Computed values

GFN1-xTB (tight binding) predicts that SnSi4C7 (P-6, No. 174) has a conduction-band effective mass of 0.25 m₀.

PBEsol+D3(BJ) gives Ge3Sn2SiN8 (Pm, No. 6) (+3% uniaxial deformation along [100], cell otherwise fixed) a conduction-band effective mass of 0.21 m₀.